Simulation summary

GaBr2I (C2/m); rev-vdW-DF2; mean electron effective mass 1.06 electron masses
Cs2NaGaBr6 (Fm-3m), in the Cs2NaInBr6 lattice; PBEsol; mean electron effective mass 0.32 electron masses
wurtzite ZnTe (P63mc), +2% uniaxial strain along [11-20], other dimensions held; rMGGAC; mean electron effective mass 0.24 electron masses [observed: unstrained ZnTe (phase not stated): electron mass 0.122 m_e (3.5 K, cyclotron resonance)]
Zn2PbSe4 (I-4); r²SCAN; mean electron effective mass 0.08 electron masses
krypton (Kr) (Fm-3m), at 4 gigapascals; GLLB-SC; mean electron effective mass 0.40 electron masses [observed: Kr (solid, Fm-3m) at ambient pressure: electron mass 0.5 m_e (from Wannier series of methyl iodide impurity, impurity absorption spectra)]
cesium orthovanadate (Cs3VO4) (Imm2); LAK; mean electron effective mass 0.69 electron masses
SnSi4O9 (C2), at 4.5 GPa; r2SCAN+rVV10 (remark: doubtful); mean electron effective mass 1.38 electron masses
KSbSeTe (R3m); PBEsol; mean electron effective mass 0.15 electron masses
delafossite ScCuO2 (R-3m); HSE06; mean electron effective mass 0.68 electron masses
C22H12S2 (P2_1); SCC-DFTB+LJ (tight binding); mean electron effective mass 7.42 electron masses
KNaPo (P4/nmm); PBEsol; mean electron effective mass 0.15 electron masses
Au2GeSe3 (Cmc2_1), under biaxial strain of -0.75% in the (100) plane; LDA; mean electron effective mass 0.41 electron masses
MgGa2Te4 (Ama2); PBEsol (remark: doubtful: the gap is so narrow that the bands may be inverted); mean electron effective mass 0.10 electron masses
Cs2TaOI5 (I4mm); HSE06; mean electron effective mass 1.00 electron masses
CO14 (R-3m); LDA; mean electron effective mass 1.99 electron masses
InGa4P2As3 (Imm2); v2-sregTM; mean electron effective mass 0.07 electron masses